methylated amorphous SiO2 as a model for SiOCH, with 2.8 Si–CH3 nm⁻² and 1.4 OH nm⁻², reaction Ru(tmm)(CO)3 → Ru(tmm)(CO)2* + CO (Ru(tmm)(CO)3 = tricarbonyl(trimethylenemethane)ruthenium) at a full inhibitor layer of (3-aminopropyl)triethoxysilane (bound by APTES + H* → SiC7H18NO2* + C2H6O; 0.7 per nm²), 1.45 nm² cell, gas at 10 Pa
functional: transition-state theory on rev-vdW-DF2//r2SCAN+rVV10
remark: not checked against measurements; one patch of a glass that a learned potential made; the slab may have a lower form; with estimated vibrations
log10 of the rate constant of the reaction from the adsorbed state in s⁻¹ (250 °C): -5.5

amorphous TiO2 with 4.1 OH per nm², carrying the product of O-H* + MoO2(acac)2 → O-MoO2(acac)* + Hacac, H2 adsorbed, 1.46 nm² cell
functional: optB88-vdW//r2SCAN+rVV10
remark: not checked against measurements; one patch of a glass that a learned potential made; the precursor's own reaction is doubtful
molecular adsorption energy (negative if bound): -0.13 eV

bare Ru(0001) surface, reaction Ru(tmm)(CO)3 → Ru(tmm)(CO)2* + CO* (Ru(tmm)(CO)3 = tricarbonyl(trimethylenemethane)ruthenium) at a full inhibitor layer of imidazole (bound by imidazole → C3H3N2* + ½ H2; 4.4 per nm²), 1.57 nm² cell
functional: rev-vdW-DF2//r2SCAN+rVV10
remark: not checked against measurements; a spectator ligand has slipped on or left its metal; the inhibitors move aside, over an unknown barrier
transition-state energy (relative to the separated reactants): 1.97 eV
activation barrier (from the adsorbed state): 2.55 eV
shift of the transition-state energy by the inhibitor (inhibited less uninhibited surface, each at its best site): 5.31 eV

bare Cu(111) surface, H2O adsorbed on a full inhibitor layer of octylphosphonic acid (bound by OctPO3H2 → PC8H18O3* + ½ H2; 5.4 per nm²), 1.48 nm² cell
functional: r2SCAN+rVV10
remark: this method missed its lab check on layers' densities and losses; includes a rearrangement of the surface
molecular adsorption energy (negative if bound): -0.28 eV

bare cubic TaN(100), distorted, reaction Ru(acac)3 → Ru(acac)2* + acac* (Ru(acac)3 = tris(acetylacetonato)ruthenium), 1.54 nm² cell, gas at 10 Pa
functional: transition-state theory on rev-vdW-DF2//r2SCAN+rVV10
remark: this method missed its lab check on sticking probabilities; from a constrained structure, not a true saddle; its electronic state is in doubt; the ideal slab's distortion is peculiar to this cell; with estimated vibrations
log10 of the reverse rate constant in s⁻¹ (250 °C): -7.0

bare W(110) surface, TaCl5 adsorbed on a full inhibitor layer of aniline (bound by aniline → C6H6N* + ½ H2; 2.7 per nm²), less one molecule per cell,, 1.48 nm² cell
functional: transition-state theory on optB88-vdW//r2SCAN+rVV10
remark: not checked against measurements; with estimated vibrations
Arrhenius activation energy of molecular desorption (400 °C): 3.14 eV
log10 of the rate constant of molecular desorption in s⁻¹ (250 °C): -12.5
log10 of the rate constant of molecular desorption in s⁻¹ (400 °C): -5.7
log10 of the rate constant of molecular desorption in s⁻¹ (550 °C): -1.4

bare TiN(100) surface, reaction [C4H11Si]* + Ru(tmm)(CO)3 → [C4H11Si]Ru(tmm)(CO)2* + CO (Ru(tmm)(CO)3 = tricarbonyl(trimethylenemethane)ruthenium) at a full inhibitor layer of butylsilane (bound by SiH3(nBu) → SiC4H11* + ½ H2; 5.6 per nm²), 1.78 nm² cell
functional: r2SCAN+rVV10
remark: not checked against measurements; from a constrained structure, not a true saddle; other bonds change too
transition-state energy (relative to the separated reactants): 6.42 eV

a-HfO2 with an OH site density of 6.7 sites/nm², reaction O-H* + Hf(MeCp)2Me2 → O-Hf(MeCp)Me2* + MeCpH (Hf(MeCp)2Me2 = dimethylbis(methylcyclopentadienyl)hafnium) at a full inhibitor layer of acetylacetone (enol) (bound by Hacac + OH* → C5H7O2* + H2O; 3.3 per nm²), less one molecule per cell,, 1.19 nm² cell
functional: optB88-vdW//r2SCAN+rVV10
remark: not checked against measurements; from a constrained structure, not a true saddle; one patch of a glass that a learned potential made
transition-state energy (relative to the separated reactants): 2.97 eV
activation barrier (from the adsorbed state): 3.91 eV
shift of the transition-state energy by the inhibitor (inhibited less uninhibited surface, each at its best site): 3.18 eV

a-Si3N4 slab terminated by NH2 (4.3 nm⁻²) and NH (4.3 nm⁻²), reaction N-H* + Ru(EtCp)2 → N-Ru(EtCp)* + EtCpH (Ru(EtCp)2 = bis(ethylcyclopentadienyl)ruthenium) at a full inhibitor layer of (3-aminopropyl)triethoxysilane (bound by APTES → SiC9H22NO3* + H*; 1.7 per nm²), less one molecule per cell,, 1.16 nm² cell, gas at 10 Pa
functional: transition-state theory on r2SCAN+rVV10
remark: not checked against measurements; an unconfirmed saddle; its edge-sharing tetrahedra may be unusually reactive; one patch of a glass that a learned potential made; the slab has a lower form; with estimated vibrations
Arrhenius activation energy of the reaction from the adsorbed state (250 °C): 2.47 eV
log10 of the prefactor of the reaction from the adsorbed state in s⁻¹ (250 °C): 12.9
log10 of the rate constant of the reaction from the adsorbed state in s⁻¹ (250 °C): -10.8
log10 of the reverse rate constant in s⁻¹ (250 °C): 10.7
log10 of the reaction probability per collision (250 °C): -20.1

a-Al2O3 with an OH site density of 7.2 sites/nm², H2 adsorbed on a full inhibitor layer of 1-octanethiol (bound by OctSH + OH* → C8H17S* + H2O; 4.5 per nm²), 1.11 nm² cell
functional: r2SCAN+rVV10
remark: this method missed its lab check on layers' densities and losses; one patch of a glass that a learned potential made; the slab has a lower form
molecular adsorption energy (negative if bound): -0.05 eV

amorphous MoO3 with an OH density of 4.1 nm⁻², as a model of native Mo oxide, reaction O-H* + MoO2Cl2 → O-MoO2Cl* + HCl at a full inhibitor layer of pyridine (bound by pyridine → C5H4N* + H*; 2.0 per nm²), 1.46 nm² cell
functional: rev-vdW-DF2//r2SCAN+rVV10
remark: not checked against measurements; one patch of a glass that a learned potential made
reaction energy (from the separated reactants to the adsorbed products): -0.91 eV

H-capped silicon (100)-(2×1) surface, one H on each atom of the dimers, reaction Si-H* + MoOCl4 → Si-Cl* + MoHOCl3, 1.18 nm² cell
functional: r2SCAN+rVV10
Mo-Cl distance at the transition state (a bond that the reaction breaks): 2.82 Å
zero-point correction to the transition-state energy (relative to the separated reactants): -0.02 eV

clean TiSi2(001) with the C54 structure, H2O adsorbed on a full inhibitor layer of butanal (bound by butanal → C4H7O* + H*; 3.8 per nm²), 1.57 nm² cell
functional: transition-state theory on rev-vdW-DF2//r2SCAN+rVV10
remark: r2SCAN+rVV10 missed its lab check on layers' densities and losses; the slab has a lower form
Arrhenius activation energy of molecular desorption (250 °C): 0.36 eV
log10 of the rate constant of molecular desorption in s⁻¹ (150 °C): 10.1
log10 of the rate constant of molecular desorption in s⁻¹ (250 °C): 10.9
log10 of the rate constant of molecular desorption in s⁻¹ (350 °C): 11.5
log10 of the rate constant of molecular desorption in s⁻¹ (450 °C): 11.8

bare Mo(110), reaction AlCl3 → AlCl* + Cl* + Cl* (in which further bonds part too), 1.12 nm² cell
functional: optB88-vdW//r2SCAN+rVV10
remark: not checked against measurements; other bonds change too
reaction energy (from the separated reactants to the adsorbed products): -3.43 eV

OH-terminated a-WO3 (4.1 OH/nm²) as a model for tungsten native oxide, H2O adsorbed on a full inhibitor layer of 3-hexyne (bound by hexyne + H* → C6H11*; 2.7 per nm²), 1.46 nm² cell
functional: r2SCAN+rVV10
remark: this method missed its lab check on layers' densities and losses; one patch of a glass that a learned potential made
molecular adsorption energy (negative if bound): -0.46 eV